CCCHCHCC_ads on molybdenum (321) | rev-vdW-DF2 | net QTAIM charge on the adsorbate: -2.44 e | ΔΦ upon adsorption (1 adsorbate per 1.11 nm²): -0.09 eV | harmonic ν$_{max}$ of the adsorbate: 3078 cm⁻¹
NC(O)O adsorbed on Cu(111) | rev-vdW-DF2 | net QTAIM charge on the adsorbate: -1.27 e | ΔΦ upon adsorption (1 adsorbate per 0.9 nm²): 1.30 eV | harmonic ν$_{max}$ of the adsorbate: 1603 cm⁻¹
N$_{2}$(ads) on NH-precovered Ru(0001) with a NH areal density of 5.9 × 10^14 cm⁻², cell cross-section 1.02 nm^2 | rev-vdW-DF2 | net QTAIM charge on the adsorbate: -0.31 e | ΔΦ$_{ads}$: 0.33 eV | harmonic ν$_{max}$ of the adsorbate: 2079 cm⁻¹
BH2 adsorbed on Rh(111) | rev-vdW-DF2 | net QTAIM charge on the adsorbate: 0.13 e | ΔΦ upon adsorption (1 adsorbate per 1.01 nm²): -0.02 eV | harmonic ν$_{max}$ of the adsorbate: 2500 cm⁻¹
HfBr$_{4}$ adsorbed on H-terminated Si(100)-(2×1) with one H per dimer atom, intact molecule, surface coverage 0.85 nm^-2 | r2SCAN+rVV10 | net atoms-in-molecules (Bader) charge on the adsorbate: -0.02 e | vacuum level shift ΔE$_{vac}$ due to adsorption: 0.36 eV
Hf(NH)I$_{3}$ on the Hf/N-terminated (100) surface of HfN | rev-vdW-DF2 (remark: the program warned about an electronic state) | net QTAIM charge on the adsorbate: -1.06 e | ΔΦ upon adsorption (1 adsorbate per 1.03 nm²): 0.84 eV | harmonic ν$_{max}$ of the adsorbate: 3427 cm⁻¹
H$_{2}$S on F-terminated monoclinic HfO$_{2}$($\bar{1}$11), 18.3 F per nm², intact molecule, surface coverage 0.76 nm^-2 | r2SCAN+rVV10 (remark: the surface is metastable, as it has a lower form; a bond of the surface opens) | net atoms-in-molecules (Bader) charge on the adsorbate: 0.13 e | vacuum level shift ΔE$_{vac}$ due to adsorption: -0.27 eV
SiCl$_{3}$* on Si-terminated tetragonal MoSi$_{2}$(112) with F* preadsorbed at 16.9 nm⁻², cell cross-section 1.24 nm^2 | rev-vdW-DF2 (remark: the surface itself rearranges; the layer rearranges into a higher form than its reference, and a lower one may exist; may include a further rebuilding of the surface) | net QTAIM charge on the adsorbate: 0.18 e | ΔΦ$_{ads}$: -0.10 eV | harmonic ν$_{max}$ of the adsorbate: 588 cm⁻¹
CCO_ads on platinum (111) | rev-vdW-DF2 | net QTAIM charge on the adsorbate: -0.15 e | ΔΦ upon adsorption (1 adsorbate per 1.29 nm²): -0.17 eV | harmonic ν$_{max}$ of the adsorbate: 2081 cm⁻¹
atomic O adsorbed on bare anatase TiO2(101), 0.86 adsorbates per nm² | r2SCAN+rVV10 | net atoms-in-molecules (Bader) charge on the adsorbate: -0.54 e | vacuum level shift ΔE$_{vac}$ due to adsorption: -0.04 eV | absolute Hirshfeld spin moment of the adsorbate: 0.00 Bohr magnetons
Ti(HCl)(NH$_{2}$) on the N/Ti-terminated (100) surface of TiN | rev-vdW-DF2 (remark: some starts fell apart, so it may be short-lived) | net QTAIM charge on the adsorbate: 0.10 e | ΔΦ upon adsorption (1 adsorbate per 1.07 nm²): 0.06 eV | harmonic ν$_{max}$ of the adsorbate: 3433 cm⁻¹
CH$_{3}$CH$_{2}$CH_ads on iridium (111) | rev-vdW-DF2 | net QTAIM charge on the adsorbate: -0.12 e | ΔΦ upon adsorption (1 adsorbate per 1.03 nm²): -0.66 eV | harmonic ν$_{max}$ of the adsorbate: 3019 cm⁻¹
SiClN(CH$_{3}$)$_{2}$ adsorbed on the (010) surface of NiSi with mixed Ni/Si termination (lattice parameters b < a < c) | rev-vdW-DF2 | net QTAIM charge on the adsorbate: -0.27 e | ΔΦ upon adsorption (1 adsorbate per 1.16 nm²): -0.46 eV | harmonic ν$_{max}$ of the adsorbate: 3024 cm⁻¹
MeNH2 adsorbed on amorphous Al2O3 with 7.2 OH per nm², intact molecule, surface coverage 0.90 nm^-2 | r2SCAN+rVV10 (remark: one small patch, and a learned potential made the glass; the surface is metastable, as it has a lower form) | net atoms-in-molecules (Bader) charge on the adsorbate: 0.03 e | vacuum level shift ΔE$_{vac}$ due to adsorption: -0.75 eV
AlMe2Cl adsorbed on hydroxylated rutile SnO2(110), with 4.7 terminal OH and 4.7 bridging OH per nm², coverage 0.78 per nm², intact | r2SCAN+rVV10 (remark: at best metastable, as a reacted form is lower in r2SCAN+rVV10; a bond of the surface opens) | net atoms-in-molecules (Bader) charge on the adsorbate: 0.09 e | vacuum level shift ΔE$_{vac}$ due to adsorption: 0.47 eV
HfCp(NMe2)3 adsorbed on amorphous SiO2 with 4.1 Si-CH3 per nm², intact molecule, surface coverage 0.69 nm^-2 | r2SCAN+rVV10 (remark: one small patch, and a learned potential made the glass) | net atoms-in-molecules (Bader) charge on the adsorbate: 0.02 e | vacuum level shift ΔE$_{vac}$ due to adsorption: 0.10 eV
AlI3 adsorbed on Al-terminated θ-CuAl2(001) precovered with 15.7 Al per nm², cell cross-section 1.46 nm^2 | rev-vdW-DF2 (remark: an adsorbed state may be short-lived) | net QTAIM charge on the adsorbate: -1.00 e | ΔΦ$_{ads}$: 0.32 eV | harmonic ν$_{max}$ of the adsorbate: 334 cm⁻¹
SiH$_{2}$N(C(CH$_{3}$)(NCH(CH$_{3}$)$_{2}$))(CH(CH$_{3}$)$_{2}$)* on Co(0001) | rev-vdW-DF2 | net QTAIM charge on the adsorbate: -0.03 e | ΔΦ upon adsorption (1 adsorbate per 1.33 nm²): -1.40 eV | harmonic ν$_{max}$ of the adsorbate: 3106 cm⁻¹
CH3C adsorbed on Mo/N-terminated β-Mo2N(001) | rev-vdW-DF2 | net QTAIM charge on the adsorbate: -0.94 e | ΔΦ upon adsorption (1 adsorbate per 1.08 nm²): -0.28 eV | harmonic ν$_{max}$ of the adsorbate: 2976 cm⁻¹
WCl5 adsorbed on a free sheet of graphene, coverage 0.77 per nm², intact | r2SCAN+rVV10 | net atoms-in-molecules (Bader) charge on the adsorbate: -0.21 e | change in work function on adsorption (ΔΦ): 0.77 eV | absolute Hirshfeld spin moment of the adsorbate: 1.19 Bohr magnetons